At the r2SCAN+rVV10 level, the (110) facet of NbTe4 (niobium tetratelluride) (P4/mcc, #124) (outermost layer Te, subsurface Te and Nb) shows an isotropic surface stress f (tensile positive) of -0.2 N/m.

At the r2SCAN meta-GGA level, the (001) facet of BN2Zr4 (Cmcm, #63) (outermost layer a half-occupied layer of ZrB, subsurface Zr) shows an isotropic surface stress f (tensile positive) of 1.4 N/m.

At the r2SCAN meta-GGA level, the (20-1) facet of CEr2Fe2Si2 (C2/m, #12) (outermost layer ErSi, subsurface Fe) shows an isotropic surface stress f (tensile positive) of 1.0 N/m.

At the r2SCAN meta-GGA level, the (021) facet of CaO3V (C2/m, #12) (outermost layer 2 O, subsurface O) shows an isotropic surface stress f (tensile positive) of -1.7 N/m.

According to r2SCAN meta-GGA, the (0001) surface of PtAuIn2 (P-3m1) (ending in half a plane of Au over In) has an isotropic surface stress f (tensile positive) of 0.0 N/m.

According to r2SCAN meta-GGA, the (101) facet of AlGe3Y2 (Pnma, #62) (outermost layer Y, subsurface Y and Ge) has an isotropic surface stress f (tensile positive) of 0.4 N/m.

According to r2SCAN meta-GGA, the (100) facet of GeNb9Ni4 (I4/mcm, #140) (outermost layer a half-occupied layer of NbGe, subsurface Nb) has an isotropic surface stress f (tensile positive) of 3.1 N/m.

At the r2SCAN meta-GGA level, the (100) facet of Cu3Ga8Mo2 (I-43d, #220) (outermost layer a half-occupied layer of Cu, subsurface Mo2Cu) shows an isotropic surface stress f (tensile positive) of 0.9 N/m.

At the r2SCAN meta-GGA level, the (001) facet of Ca2SrZn4 (Immm, #71) (outermost layer Ca, subsurface Zn) shows an isotropic surface stress f (tensile positive) of 0.5 N/m.

At the r2SCAN+rVV10 level, the (100) facet of C6H15NO8 (P21, #4) (outermost layer H (out of HO), subsurface H, O (out of HO) and H) shows an isotropic surface stress f (tensile positive) of 0.2 N/m.

At the r2SCAN meta-GGA level, the (110) facet of Ag2O4SiZn (I-4, #82) (outermost layer a half-occupied layer of AgZn, subsurface O) shows an isotropic surface stress f (tensile positive) of 1.4 N/m.

At the r2SCAN meta-GGA level, the (111) facet of A15 trivanadium silicide (Pm-3n, #223) (outermost layer a half-occupied layer of V, subsurface Si) shows an isotropic surface stress f (tensile positive) of 1.1 N/m.

At the r2SCAN meta-GGA level, the (103) facet of Al5LaNi2 (Immm, #71) (outermost layer Ni, subsurface LaAl5) shows an isotropic surface stress f (tensile positive) of 0.6 N/m.

At the r2SCAN+U+rVV10 level, the (010) facet of AgCoF6 (P-1, #2) (outermost layer F, subsurface F and F) shows an isotropic surface stress f (tensile positive) of 0.1 N/m.

According to r2SCAN meta-GGA, the (31-1) facet of F6Ga2Mg (C2/c, #15) (outermost layer F, subsurface 2 F) has an isotropic surface stress f (tensile positive) of 0.2 N/m.

According to r2SCAN+rVV10, the (001) facet of KNbPdTe3 (P21/m, #11) (outermost layer Te, subsurface Te and Nb) has an isotropic surface stress f (tensile positive) of 0.8 N/m.

At the r2SCAN meta-GGA level, the (101) facet of AlSn2Zr5 (I4/mcm, #140) (outermost layer Zr, subsurface Sn) shows an isotropic surface stress f (tensile positive) of 1.0 N/m.

According to r2SCAN meta-GGA, the (010) facet of O8RbV3 (P21/m, #11) (outermost layer O (out of VO), subsurface V (out of VO), O, O, RbVO2, O, O and VO) has an isotropic surface stress f (tensile positive) of -0.4 N/m.

According to r2SCAN meta-GGA, the (010) facet of In4Sr (C2/m, #12) (outermost layer In4Sr, subsurface In4Sr) has an isotropic surface stress f (tensile positive) of 0.5 N/m.

According to r2SCAN meta-GGA, the (110) facet of GeNb5 (Cmmm, #65) (outermost layer a half-occupied layer of Ge, subsurface Nb) has an isotropic surface stress f (tensile positive) of 4.1 N/m.

According to r2SCAN meta-GGA, the (11-1) facet of PdSeO4 (palladium selenate) (C2/c, #15) (outermost layer SeO2, subsurface O) has an isotropic surface stress f (tensile positive) of -0.3 N/m.

According to r2SCAN meta-GGA, the (100) facet of C5Sc4 (Pbam, #55) (outermost layer Sc, subsurface C) has an isotropic surface stress f (tensile positive) of -0.7 N/m.

At the r2SCAN meta-GGA level, the (110) facet of In11La5Ni6 (Cmmm, #65) (outermost layer a half-occupied layer of In, subsurface La and Ni) shows an isotropic surface stress f (tensile positive) of 1.2 N/m.

According to r2SCAN meta-GGA, the (111) facet of rocksalt scandium monoselenide (Fm-3m, #225) (outermost layer a half-occupied layer of Sc, subsurface Se) has an isotropic surface stress f (tensile positive) of 0.0 N/m.

At the r2SCAN meta-GGA level, the (011) facet of InRu2Y6 (Immm, #71) (outermost layer a half-occupied layer of In, subsurface Y) shows an isotropic surface stress f (tensile positive) of 1.0 N/m.

According to r2SCAN meta-GGA, the (001) facet of infinite-layer CuO2Sr (P4/mmm, #123) (outermost layer a half-occupied layer of Sr, subsurface CuO2) has an isotropic surface stress f (tensile positive) of -0.1 N/m.

At the r2SCAN meta-GGA level, the (100) surface of Sc5In2Te2 (Cmce) (ending in Te over 2 Sc) shows an isotropic surface stress f (tensile positive) of 1.3 N/m.

According to r2SCAN meta-GGA, the (010) facet of Mg2S3Zn (Cc, #9) (outermost layer MgZnS2, subsurface Mg2S2) has an isotropic surface stress f (tensile positive) of 0.0 N/m.

According to r2SCAN meta-GGA, the (21-1) surface of Y2BiO5 (P21/c) (ending in half a plane of Y over 2 O (out of YO2), Bi (out of YBi), 2 O (out of YO2), O, Bi, Y (out of YO2), 2 O, Y (out of YBi), Y (out of YO2), 2 O, O, half a plane of Y and O) has an isotropic surface stress f (tensile positive) of 0.9 N/m.

According to r2SCAN meta-GGA, the (10-10) facet of AuSnY (P63mc, #186) (outermost layer AuSn, subsurface 2 Y) has an isotropic surface stress f (tensile positive) of 1.2 N/m.

According to r2SCAN+rVV10, the (110) facet of BeGeSb2 (I-42d, #122) (outermost layer Sb, subsurface BeGe) has an isotropic surface stress f (tensile positive) of 0.5 N/m.

At the r2SCAN meta-GGA level, the (10-10) facet of AsBi2Ti6 (P-62m, #189) (outermost layer Ti, subsurface Bi) shows an isotropic surface stress f (tensile positive) of 1.5 N/m.